NiAl [Pm-3m, cubic], randomly distributed substitutional Ta on Al sites, Mott two-current model, 2.8 in every 100 lattice sites, equivalent to 6% of Al sites, spins initialized ferromagnetically, lattice vibrations neglected, direction-averaged / LDA + Kubo-Greenwood on PBEsol geometries / electrical resistivity in the T → 0 limit 31.4 uOhm cm / concentration-normalised residual resistivity of the defects 11 μΩ cm per % of sites
RuAl [Pm-3m, cubic], randomly distributed substitutional P on Al sites, mean over directions with stationary atoms, defect-to-lattice-site ratio 11.8:100, or 24% of the aluminum positions / LDA + Kubo-Greenwood on PBEsol geometries / electrical resistivity in the T → 0 limit 20.2 uOhm cm / concentration-normalised residual resistivity of the defects 1.7 μΩ cm per % of sites
Ta [Im-3m, cubic], randomly distributed substitutional Pd on Ta sites, mean over directions with stationary atoms, 3.0 defects for every 100 sites of the host lattice / LDA + Kubo-Greenwood on PBEsol geometries / electrical resistivity in the T → 0 limit 10.1 uOhm cm / concentration-normalised residual resistivity of the defects 3.4 μΩ cm per % of sites
TiSi2 [Fddd, orthorhombic], randomly distributed substitutional Ru on Ti sites, mean over directions with stationary atoms, defect-to-lattice-site ratio 11.9:100, or 36% of the titanium positions / r2SCAN + Kubo-Greenwood on PBEsol geometries (remark: the true value may be far higher, owing to localization) / electrical resistivity in the T → 0 limit 343 uOhm cm / concentration-normalised residual resistivity of the defects 29 μΩ cm per % of sites